{"compound": "amorphous indium-gallium oxide (3:1 In:Ga)", "system": "Ga atom (bonded to 5 O; to 4 O without the defect; 1.94 Å from the defect) at an O vacancy (charge +2; the missing O was bonded to 3 In and 1 Ga; nearest metals Ga at 1.9 Å, In at 2.3 Å, In at 2.5 Å, In at 2.5 Å and In at 3.4 Å)", "method": "r2SCAN", "remark": "not checked against measurements; a learned potential made the glass; includes a lasting rearrangement of the glass; without the cell's charged background, about 0.2 eV higher per unit of positive charge; with the core hole its sign may differ", "initial-state Ga 1s core-level binding energy shift relative to the Ga average in the defect-free film [eV]": 0.20, "initial-state gallium 1s core-electron binding energy minus that of the same atom without the defect [eV]": -0.19}
{"compound": "gas-phase ion-pair formation e⁻ + HfF(NMe2)3 → HfF(NMe2)2⁺ + NMe2⁻ + e⁻", "method": "r2SCAN-D4//ωB97X-D3(BJ)", "remark": "not checked against measurements", "thermochemical threshold at 0 K [eV]": 9.45}